Simulation summary

The (001) surface of GdMg2Au in Cmcm was studied in r2SCAN, where its surface energy σ equals 1.03 J/m2.

The (302) surface of Na2BSO4F3 in P-1 was studied in r2SCAN+rVV10, where its surface energy σ equals 0.38 J/m2.

Within r2SCAN+rVV10, the (20-25) surface plane of LuPt2Cu3 in R3m, #160 is found to have a surface energy σ of 2.04 J/m2.

The (331) surface plane of Mg8Pt4B in Fd-3m, #227 was studied in r2SCAN, where its surface energy σ equals 1.23 J/m2.

Within r2SCAN, the (10-13) surface plane of SrHgGe in P63mc, #186 is found to have a surface energy σ of 0.79 J/m2.

Within r2SCAN, the (100) surface plane of NaHgAsO4 in Cmcm, #63 is found to have a surface energy σ of 0.40 J/m2.

Within r2SCAN, the (10-1) surface plane of Sc2WC2 in C2/c, #15 is found to have a surface energy σ of 1.82 J/m2.

Within r2SCAN+rVV10, the (031) surface plane of Cs2Hg3Se4 in Ibam, #72 (remark: perhaps lowered by a distortion) is found to have a surface energy σ of 0.29 J/m2.